Crystal, Case, Theory, Remark, Energy barrier relative to the adsorbed reactants [eV], Barrier height measured from the separated reactants [eV], Reverse activation energy relative to the adsorbed products [eV]
α-cristobalite SiO2(101) with 4.9 single silanols per nm², "reaction Al-O-H* + InMe3 → Al-O-InMe2* + CH4 (next cycle's ligand exchange; following O-H* + AlMe3 → O-AlMe2* + CH4 and then O-AlMe2* + H2O → O-AlMe(OH)* + CH4 and then O-AlMe(OH)* + H2O → O-Al(OH)2* + CH4; the grafted Al is bonded to one O and one OH of the surface), 1.63 nm² cell", rev-vdW-DF2//r2SCAN+rVV10, r2SCAN+rVV10 missed its lab check on barriers; the reference surface relaxed to a lower form; the starting fragment isn't quite the equation's, 0.36, -0.60, 1.53